Simulation summary

α-quartz SiO2 (space group P3221), C on Si's site next to interstitial F / DFT-r2SCAN (remark: C_Si–F_i(0) can rearrange into a lower defect; C_Si–F_i can rearrange into a lower defect; F_i can rearrange into a lower defect) / complex binding energy for C$_{Si}^{0}$ + F$_{i}^{0}$ -> (C$_{Si}$–F$_{i}$)$^{0}$ (> 0 is attractive) 0.99 eV
W2MoSe6 (space group P-6m2), F on Se's site, site 2g at 0 0 0.08 / r²SCAN+rVV10 with HSE06 band edges (remark: further charges may be stable) / (0/-) level relative to the valence band maximum 1.39 eV / (0/-) level's depth below the conduction band minimum 0.14 eV
Eu3Pd4As4 (space group Pmmm), (112) surface, ending in As over As and EuPd / DFT-r2SCAN / directionally averaged tensile surface stress 0.8 N/m
orthorhombic PtSbSi (space group Pbca), hydrogen in an interstitial position / DD-RSH-CAM / (+/0) level relative to the valence band maximum 0.16 eV / (+/0) level's depth below the conduction band minimum 0.00 eV
orthorhombic B$_7$Ho$_3$Re (space group Cmcm), neutral missing rhenium atom, Re-rich regime / DFT-r2SCAN / E$_f$ 4.31 eV
tetragonal CuOSeY (space group P4/nmm), antisite yttrium on the copper sublattice / r²SCAN with HSE06 band edges / zero-phonon line (ZPL) for hole capture at q = +1 1.34 eV / reorganisation energy λ for hole capture by a centre of charge +1 0.45 eV / mean phonon energy of the q → q + 1 hole-capture transition with q = +1 19 meV / lower limit on the Huang–Rhys factor for hole capture by a center of charge +1 23.4 / classical activation barrier to radiationless hole capture at a centre of charge +1 0.43 eV / peak emission energy E$_{em}$ for hole capture at charge +1 (if radiative) 0.88 eV
orthorhombic ordered Mg$_{0.25}$Cd$_{0.75}$Te (space group Amm2), antisite tellurium on the cadmium sublattice, at (0, 0, 0.5) on Wyckoff site 2a, growth optimized to form this defect / r²SCAN+rVV10 with HSE06 band edges / formation energy with the Fermi level at midgap 1.63 eV
monoclinic hafnium(IV) oxide, defect pair of a magnesium-on-hafnium substitution and copper in an interstitial position / DFT-r2SCAN / complex binding energy for Mg$_{Hf}^{-}$ + Cu$_{i}^{2+}$ -> (Mg$_{Hf}$–Cu$_{i}$)$^{+}$ (> 0 is attractive) 2.33 eV / complex binding energy for Mg$_{Hf}^{2-}$ + Cu$_{i}^{2+}$ -> (Mg$_{Hf}$–Cu$_{i}$)$^{0}$ (> 0 is attractive) 1.85 eV / complex binding energy for Mg$_{Hf}^{2-}$ + Cu$_{i}^{+}$ -> (Mg$_{Hf}$–Cu$_{i}$)$^{-}$ (> 0 is attractive) 1.12 eV / complex binding energy for Mg$_{Hf}^{2-}$ + Cu$_{i}^{-}$ -> (Mg$_{Hf}$–Cu$_{i}$)$^{3-}$ (> 0 is attractive) 0.21 eV